First-principles data

[DFT (LDA)] orthorhombic Mo2S3Te [Pmc2_1], free-standing 2D crystal, layer count 1 (remark: doubtful: it includes the strain energy of another functional's geometry): formation energy = -0.79 eV/atom
[MS1] cubic double perovskite NbAlSr2O6, point defect Na_Sr, dopant: Na, 25%: calculated widest gap near the Fermi level = 3.494 eV, calculated gap between filled and empty levels = 0.000 eV